Task: estimate the r²SCAN result for AlPd3Ca2(20-25) surface (space group R-3m).
Answer: WF 3.16 eV

Task: estimate the Boltzmann equation in r2SCAN result for MgTeO4 (space group P21/c) (temperature: 300).
Answer: directionally averaged lattice contribution to the thermal conductivity at 300 K (DFT, r2SCAN) 18.7 W m-1 K-1, lattice contribution to the thermal conductivity along the least conducting axis at 300 K, calculated by solving the BTE with the r²SCAN functional 13.63 W m-1 K-1, κ_L anisotropy (max/min) at 300 K from the r²SCAN phonon BTE 1.85, r2SCAN Boltzmann-equation mean phonon linewidth relative to frequency at 300 K 0.90 % and relative coherence contribution to the lattice thermal conductivity at 300 K (BTE, r2SCAN) 1.00 %